| compound | symmetry | case | method | calculated band gap [eV] |
|---|---|---|---|---|
| MnFePd3Ni3 intermetallic | Pmmm, orthorhombic | at 4.5 GPa | GGA-PBEsol | 0.00 |